When ordered In0.5Al0.5Sb [#156] is calculated with PET-MAD-S 1.6 (machine-learned potential), the lowest Γ-point phonon frequency excluding acoustic modes (imaginary reported as negative) is 40.87 cm⁻¹.